Computed values

trigonal HfPdIn (P31m, no. 157), tin on the indium site, 1 in 9 | r2SCAN meta-GGA | substitutional energy: 0.0 eV
M'-type gadolinium orthotantalate, germanium on the tantalum site, 1 in 4 | vdW-DF2 (remark: doubtful: it includes the strain energy of another functional's geometry) | substitutional energy: 7.3 eV
monoclinic MgZn$_2$S$_3$ (Cm, no. 8), indium on the zinc site, 1 in 10 | r2SCAN meta-GGA | substitutional energy: 1.9 eV
orthorhombic ZrAuGa (Pnma, no. 62), lead on the gallium site, 1 in 8 | DFT (PBEsol) | substitutional energy: 1.7 eV
monoclinic InAl$_2$As$_2$Sb (Pm, no. 6), gallium on the indium site (next to 3 As and 1 Sb), 1 in 4 | SevenNet-l3i5+D3(BJ) (machine-learned potential) | substitutional energy: -0.3 eV
monoclinic SrZnC$_2$N$_4$ (P2$_1$/m, no. 11), aluminum on the carbon site (site 1 of 2), 1 in 8 | HSE06 hybrid DFT (remark: doubtful: a missing or small moment may come from starting with too little spin, or none) | substitutional energy: 4.0 eV
tetragonal Pt$_7$ZnSi$_2$ (I4/mmm, no. 139), silver on the platinum site (11-fold site), 1 in 21 | SevenNet-l3i5 (machine-learned potential) | substitutional energy: 0.8 eV
Ba4Ta2O9 (P63/m), Br substituting for O (4-fold site), 1 in 18 | vdW-DF2 (remark: doubtful: it includes the strain energy of another functional's geometry) | substitutional energy: 3.2 eV
Ga2AlPSb2 (Cm), Te substituting for Sb, 1 in 10 | r2SCAN meta-GGA (remark: doubtful) | substitutional energy: 0.5 eV
tetragonal HfPt$_9$Sn$_2$ (P4/mmm, no. 123), copper on the platinum site (site 3 of 4), 1 in 36 | DFT (PBEsol) | substitutional energy: 0.3 eV
hexagonal Mg$_{15}$Co (P-6m2, no. 187), lithium on the magnesium site (site 5 of 5), 1 in 45 | MACE-MPA-0 (machine-learned potential) | substitutional energy: -0.1 eV
MoFe4Pt (F-43m), Mn substituting for Mo, 1 in 4 | BEEF-vdW (remark: doubtful) | substitutional energy: 0.9 eV
Mo2IrCo (P4/mmm), Mn substituting for Co, 1 in 8 | r2SCAN+rVV10 | substitutional energy: 0.3 eV
monoclinic K$_2$Mg$_3$SiP$_4$ (C2, no. 5), copper on the magnesium site (site 1 of 3), 1 in 9 | DFT (PBEsol) | substitutional energy: 1.5 eV
cubic Laves phase NbCo$_2$, gallium on the cobalt site, 1 in 16 | DFT (PBEsol) | substitutional energy: -0.6 eV
tetragonal Al$_4$As$_3$Sb (I-42m, no. 121), selenium on the antimony site, 1 in 4 | DFT (PBEsol) | substitutional energy: -0.4 eV